Simulation summary

1. MgZnO2 (Pmc2₁) containing 6.6×10²⁰ cm⁻³ Ga dopants on Zn sites (Ga occupancy of 3.12% of the Zn sites), ordered alloy, periodic array of neutral dopants, at the undoped r2SCAN lattice, no spin-orbit coupling: r2SCAN (remark: not checked against measurements) EF − EC 0.750 eV
2. BP (space group F-43m) doped with S to 2.7×10²¹ cm⁻³ (6.25% substitution of P), periodic array of neutral dopants, at the undoped r2SCAN lattice, no spin-orbit coupling: r2SCAN (remark: not checked against measurements) EF − EC (rigid-band approximation, undoped host at the same electron concentration) 0.468 eV, Fermi-level density of states N(EF) for the same number of electrons in rigid host bands 9.4e+21 per eV per cm³